Computed values

compound  space group  functional  isochoric specific heat at 298 K [J/(g K)]
ZnGa2Te3S  P1, no. 1  r2SCAN+rVV10  0.267
InCrCl6  C2  r2SCAN+U+rVV10  0.483
Y3In3HfSe8  R-3m  r2SCAN+rVV10  0.255
BaCaO2  Pnma  r2SCAN  0.420
MgGaAlTe4  I-4, no. 82  r2SCAN+rVV10  0.260
Ba3InSe4Br  I4/mcm, no. 140  r2SCAN+rVV10  0.237
LaBN2  P-1  r2SCAN  0.354
Ba2Ca2As2O  I4/mmm  r2SCAN+rVV10  0.315